Simulation summary

HSE06+D3 gives an atomically thin sheet of SrS2O6 in R3, no. 146 (N = 3 layers) a CBM depth below vacuum of 1.9 eV.
LDA predicts that a (010) film of CaO3 (about 9 Å thick) has a CBM depth below vacuum of 2.9 eV.